DFT results

triclinic C₅H₁₁Cl₂O₃V (space group P-1, #2) / hybrid DFT (HSE06) / theoretical energy band gap 3.41 eV
tetragonal CaMnO₂ (space group P4/mmm, #123) / hybrid DFT (HSE06) / theoretical energy band gap 3.72 eV
monoclinic K₂Ba₂NpO₆ (space group C2/m, #12) / hybrid DFT (HSE06) / theoretical energy band gap 4.15 eV
monoclinic Hg₃(SeO₄)(TeO₃)₂ (space group P2₁, #4) / hybrid DFT (HSE06) / theoretical energy band gap 3.65 eV
monoclinic ordered Cd₀.₅Zn₀.₅O (space group P2₁, #4) / hybrid DFT (HSE06) / theoretical energy band gap 1.40 eV
NaLi2LaP2 (space group P-3m1) / hybrid DFT (HSE06) / theoretical energy band gap 1.21 eV
rhombohedral Y₇CoI₁₂ (space group R-3, #148) / hybrid DFT (HSE06) / theoretical energy band gap 0.66 eV
triclinic NaAlSi₃O₈ (space group P-1, #2) / DFT (r2SCAN) / theoretical energy band gap 5.73 eV